- amorphous SiO₂ with 4.1 × 10¹⁴ OH groups/cm², reaction O-H* + O-SiMe(OMe)2* → (O)2SiMe(OMe)* + MeOH (later ligand exchange; following O-H* + SiMe(OMe)3 → O-SiMe(OMe)2* + MeOH; the grafted Si is bonded to one O of the surface), 1.45 nm² cell: transition-state theory on rev-vdW-DF2//r2SCAN+rVV10 (remark: r2SCAN+rVV10 missed its lab check on barriers; one patch of a glass that a learned potential made) decimal log of the per-second rate constant for surmounting the reaction barrier at 100 °C -1.6, decimal log of the per-second rate constant for surmounting the reaction barrier at 200 °C 1.2, decimal log of the per-second rate constant for surmounting the reaction barrier at 300 °C 2.9, decimal log of the per-second rate constant for surmounting the reaction barrier at 400 °C 4.2